Calculated properties

With MACE-MPA-0 (machine-learned potential), we obtain for AlZrTaO6 (P42nm) an elastic constant C44 of 104.0 GPa, a Poisson's ratio (Hill average) of 0.282, a longitudinal speed of sound in a polycrystal of 7.168 km/s, a transverse speed of sound in a polycrystal of 3.949 km/s and an elastic Debye temperature of 581.0 K.
Calculations on W_Mo in Chevrel-phase Mo6BiSe8 (1 in 12) with r2SCAN+rVV10 yield a density of states within about 0.4 eV of the Fermi level of 0.362 states/eV per atom.